Calculated properties

isolated slab with 5 metal-atom layers built from bulk antipolar Pbca Hf$_{0.5}$Zr$_{0.5}$O$_{2}$ in the (211) orientation, Miller indices referred to a 10.0 × 5.2 × 5.1 Å cell, alternating Hf and Zr planes, under +1.5% biaxial strain, clean surfaces
functional: one-shot HSE06 on r2SCAN+rVV10 orbitals and geometries
remark: this method missed its lab check; it may have no barrier to the lower form; only metastable; the k-mesh can miss a band edge
ionisation energy I from bulk E$_{v}$ at the face with higher E$_{vac}$: 8.12 eV
bulk-based ionization potential (IP) of the surface with lower E$_{vac}$: 8.07 eV